Al(CH3CH(CH2)CH3)2(dmap) adsorbed on Al-terminated Ni2Al3(10-11) (dmap: 1-dimethylamino-2-propoxide) was studied in rev-vdW-DF2, where its C-O bond length within the adsorbate equals 1.44 Å and its longest C-N bond length within the adsorbate equals 1.50 Å.